Calculated properties

Q: What does PBE+D3(BJ) give for 1T-nickel ditelluride (under uniaxial strain of -3% in the [0001] direction)?
A: The lowest ω_opt(Γ) (< 0 if imaginary) is 83.73 1/cm.

Q: What does PBE give for Hf2Pt2S7Se (Cm, No. 8)?
A: The conduction-band effective mass is 0.44 mₑ.